Computed values

Crystal	Case	Method	Bond length from W to the ligand's alcohol O [angstrom]	Bond length r(W–O) to the ligand's carboxyl group [angstrom]	W–O(oxido) bond length [angstrom]	W–O_OH distance [angstrom]	W–O(H2O) bond length [angstrom]
aqueous-phase [WO(C4H4O6)(OH)(H2O)]	distorted square pyramidal, doublet, ligand bound by 1 alcohol O and 1 carboxyl O, protonated at alcohol O and carboxyl O; ligand, in any protonation state: L-tartrate	B3LYP-D4/C-PCM with no outer waters	1.949	2.035	1.715	1.941	2.115